According to r2SCAN+rVV10, the reaction N-H* + WCl5 → N-WCl4* + HCl (first ligand exchange) on β-Si3N4(0001) with 6.0 NH2 and 6.0 NH per nm² (1.50 nm² cell) (remark: other bonds change too) has a length of the new W-N bond in the product of 1.74 Å.